{"compound": "cubic MgPd2Ag", "space_group": "Fm-3m", "method": "optB88-vdW", "near-Fermi-level density of states (DOS, window half-width ≈ 0.2 eV) [states/eV per atom]": 0.226, "polycrystalline shear modulus in the Voigt-Reuss-Hill approximation [GPa]": 24.08, "Hill Young's modulus EH [GPa]": 67.36, "relative energy vs. the P4/mmm polymorph [meV/atom]": 8.06, "νH": 0.399}
{"compound": "monoclinic La3Ru2Al3", "space_group": "C2/m", "method": "DFT (PBEsol)", "near-Fermi-level density of states (DOS, window half-width ≈ 0.2 eV) [states/eV per atom]": 0.598, "polycrystalline shear modulus in the Voigt-Reuss-Hill approximation [GPa]": 31.98, "Hill Young's modulus EH [GPa]": 83.57, "νH": 0.306, "longitudinal wave velocity of the polycrystalline aggregate [km s⁻¹]": 4.255, "speed of sound (shear waves, polycrystal) [km s⁻¹]": 2.248}
{"compound": "Sr2Cu3O5", "space_group": "Cmmm", "method": "r²SCAN+SOC", "near-Fermi-level density of states (DOS, window half-width ≈ 0.2 eV) [states/eV per atom]": 0.311}
{"compound": "tetragonal CaMg2Ag4", "space_group": "I4/mmm", "method": "DFT (PBEsol)", "remark": "doubtful", "near-Fermi-level density of states (DOS, window half-width ≈ 0.2 eV) [states/eV per atom]": 0.344}
{"compound": "monoclinic SnAg2SbBi2", "space_group": "Cm", "method": "hybrid DFT (HSE06)", "near-Fermi-level density of states (DOS, window half-width ≈ 0.2 eV) [states/eV per atom]": 0.278}
{"compound": "LaW2SiGeC", "space_group": "P4mm", "system": "on the lattice of LaCr2SiGeC", "method": "vdW-DF2", "near-Fermi-level density of states (DOS, window half-width ≈ 0.2 eV) [states/eV per atom]": 0.524}
{"compound": "tetragonal Al4Ni3Ag", "space_group": "P-4m2", "system": "-0.8% uniaxial strain along [001]", "method": "DFT (r2SCAN)", "near-Fermi-level density of states (DOS, window half-width ≈ 0.2 eV) [states/eV per atom]": 0.335, "strain energy [meV/atom]": 0.447, "uniaxial stress σ (positive in tension) [GPa]": -1.211}
{"compound": "monoclinic HfNbCoSi2", "space_group": "C2/m", "system": "+3% biaxial strain in the (010) plane, other dimensions held", "method": "hybrid DFT (HSE06)", "near-Fermi-level density of states (DOS, window half-width ≈ 0.2 eV) [states/eV per atom]": 0.394, "strain energy [meV/atom]": 34.99, "half-trace of the in-plane stress tensor (compression negative) [GPa]": 11.78}
{"compound": "tetragonal MnRu3Ga4", "space_group": "P4/mmm", "method": "DFT (PBEsol)", "near-Fermi-level density of states (DOS, window half-width ≈ 0.2 eV) [states/eV per atom]": 0.705, "degree of spin polarisation around EF [%]": -5.32, "polycrystalline shear modulus in the Voigt-Reuss-Hill approximation [GPa]": 85.35, "Hill Young's modulus EH [GPa]": 222.8, "C11 [GPa]": 266.8, "C12 [GPa]": 135.7}
{"compound": "tetragonal Mn5Pt4Au", "space_group": "P4/mmm", "method": "DFT (PBEsol)", "remark": "not the ground state", "near-Fermi-level density of states (DOS, window half-width ≈ 0.2 eV) [states/eV per atom]": 0.594, "polycrystalline shear modulus in the Voigt-Reuss-Hill approximation [GPa]": 64.83, "Hill Young's modulus EH [GPa]": 172.8, "C11 [GPa]": 254.4, "C12 [GPa]": 89.16, "C13 [GPa]": 164.1}
{"compound": "Ag4InSn2Sb", "space_group": "I4/mmm", "method": "GAM", "near-Fermi-level density of states (DOS, window half-width ≈ 0.2 eV) [states/eV per atom]": 0.578}
{"compound": "tetragonal WNi2Zn3", "space_group": "P4/mmm", "method": "DFT (r2SCAN)", "near-Fermi-level density of states (DOS, window half-width ≈ 0.2 eV) [states/eV per atom]": 0.425}
{"compound": "FeCoIn", "space_group": "P3m1", "method": "DFT (PBEsol)", "near-Fermi-level density of states (DOS, window half-width ≈ 0.2 eV) [states/eV per atom]": 0.929, "degree of spin polarisation around EF [%]": -47.34, "maximum local spin moment [Bohr magnetons]": 2.658}
{"compound": "NbCuTe2", "space_group": "P21/m", "method": "vdW-DF", "near-Fermi-level density of states (DOS, window half-width ≈ 0.2 eV) [states/eV per atom]": 0.342}
{"compound": "Ni7Pb", "space_group": "P-6m2", "method": "AM05", "near-Fermi-level density of states (DOS, window half-width ≈ 0.2 eV) [states/eV per atom]": 1.609, "degree of spin polarisation around EF [%]": -62.43, "maximum local spin moment [Bohr magnetons]": 0.621}
{"compound": "NbRu5Ge4", "space_group": "P4/mmm", "method": "DFT (r2SCAN)", "near-Fermi-level density of states (DOS, window half-width ≈ 0.2 eV) [states/eV per atom]": 0.408}
{"compound": "rhombohedral Si4CSn3", "space_group": "R3m", "system": "at 3 GPa", "method": "TPSS", "near-Fermi-level density of states (DOS, window half-width ≈ 0.2 eV) [states/eV per atom]": 0.180}
{"compound": "LaPtPd2Ga2", "space_group": "Cmmm", "system": "-3.6% biaxial strain in the (010) plane", "method": "DFT (PBEsol)", "near-Fermi-level density of states (DOS, window half-width ≈ 0.2 eV) [states/eV per atom]": 0.533, "strain energy [meV/atom]": 42.50, "half-trace of the in-plane stress tensor (compression negative) [GPa]": -11.00}
{"compound": "cubic TiAg", "space_group": "Pm-3m", "method": "hybrid DFT (HSE06)", "near-Fermi-level density of states (DOS, window half-width ≈ 0.2 eV) [states/eV per atom]": 0.546, "degree of spin polarisation around EF [%]": -0.94, "maximum local spin moment [Bohr magnetons]": 1.059}
{"compound": "orthorhombic NbWRu2Rh2", "space_group": "Imm2", "method": "r²SCAN+rVV10", "near-Fermi-level density of states (DOS, window half-width ≈ 0.2 eV) [states/eV per atom]": 1.247}
{"compound": "Sc3AsSeS", "space_group": "Imm2", "method": "HSE12s", "near-Fermi-level density of states (DOS, window half-width ≈ 0.2 eV) [states/eV per atom]": 0.367}
{"compound": "Fe2NiPd", "space_group": "P4/nmm", "method": "DFT (LDA)", "near-Fermi-level density of states (DOS, window half-width ≈ 0.2 eV) [states/eV per atom]": 0.774, "degree of spin polarisation around EF [%]": -40.26, "maximum local spin moment [Bohr magnetons]": 2.690, "magneto-crystalline anisotropy energy per atom (positive values indicate an easy axis) [meV/atom]": 0.049, "uniaxial magnetocrystalline anisotropy constant Ku (positive for easy axis) [MJ/m³]": 0.672, "orbital magnetic moment μL of the most magnetic species [Bohr magnetons]": 0.069}
{"compound": "trigonal LaTiPt2Ge2", "space_group": "P-3m1", "method": "BEEF-vdW", "near-Fermi-level density of states (DOS, window half-width ≈ 0.2 eV) [states/eV per atom]": 0.712}
{"compound": "orthorhombic CuCo5", "space_group": "Cmmm", "method": "DFT (PBEsol)", "near-Fermi-level density of states (DOS, window half-width ≈ 0.2 eV) [states/eV per atom]": 1.041, "degree of spin polarisation around EF [%]": -69.53}